First-principles data

Crystal	System	Theory	Remark	Result
(111) surface of silicon with one H atop every top-layer Si atom	etch step (*Si)SiH(OH)2 + H2O(g) → *SiH + SiH(OH)3(g) (H2O breaking the last Si-Si back bond), 1.15 nm² surface cell	RPBE//r²SCAN+rVV10	not checked against measurements	pre-reaction adsorption energy, negative for a bound state -0.13 eV; reaction energy ΔE = E(separated products) − E(separated reactants) -1.04 eV; reaction energy to the adsorbed products, referenced to the separated reactants, excluding desorption -0.93 eV; desorption energy (E_des) of the gas-phase product -0.12 eV
alpha-cristobalite SiO2 (101) surface, single silanol coverage 4.9 /nm²	reaction O-WF5* + ZnEt2 → O-WEtF4* + ZnEtF (ligand swap with a co-reactant; following O-H* + WF6 → O-WF5* + HF; the grafted W is bonded to one O of the surface), 1.63 nm² surface cell	HSE06-D3(BJ)//r²SCAN+rVV10	not checked against measurements	adsorption energy prior to reaction, negative for binding -0.77 eV; net reaction energy including product desorption, from separated reactants to separated products 0.36 eV; reaction energy for the lowest-energy site found, between separated reactants and separated products 0.25 eV; reaction energy to the adsorbed product state, referenced to the separated reactants, before desorption -1.18 eV; E_des of the gaseous product 1.54 eV